Computed values

LAK + Boltzmann transport with a constant mean free path predicts that the Li-Au-Sn compound Li2AuSn2 in I41/amd (geometry optimized at the r²SCAN level) (remark: the same calculation in r2SCAN missed its lab check) has an apparent carrier conc. n_Hall at 295 K (from magnitude of avg. RH) of 1.02 ×10²² cm⁻³ and a Hall mobility per nm of mean free path at 295 K of 3.22 cm² V⁻¹ s⁻¹.
r²SCAN-D4//ωB97X-D3(BJ) (ωB97X-V for some structures) gives the gas-phase reaction MoOCl4 + Si(NH2)(OSiH3)3 → Mo(OSi(OSiH3)3)(NH2)Cl4 (second reactant: a molecular model of an amino group on oxide; surface modeled: silicon oxynitride) (remark: not checked against measurements) a ΔH‡(298 K) relative to separated reactants on the singlet surface of 64.5 kJ/mol.
PBEsol on rescaled r²SCAN geometries predicts that a suspended (110)-oriented film, 0.23 nm in thickness, of Ta in Im-3m (thickness 1 ML, temperature 300 K, current direction [1-1-1]) (remark: not checked against measurements) has a width-normalised ballistic conductance for a chemical potential shift of -0.2 eV of 7.35 G₀/nm, a width-normalised ballistic conductance for a chemical potential shift of -0.1 eV of 7.18 G₀/nm, a width-normalised ballistic conductance for a chemical potential shift of +0.1 eV of 7.48 G₀/nm and a width-normalised ballistic conductance for a chemical potential shift of +0.2 eV of 7.60 G₀/nm.
HSE06-D3(BJ)//r²SCAN+rVV10 gives the reaction B2H6(g) → BH3* + BH3(g) (dissociative adsorption; one BH3 stays on the Si atom) at the two atoms of one dimer (bare Si and bare Sb) on otherwise H-covered Si(001)-2×1 (2.36 nm² cell) (remark: not checked against measurements; other bonds change too; the surface rearranged as it relaxed) an energy of the separated products relative to the separated reactants of 1.25 eV.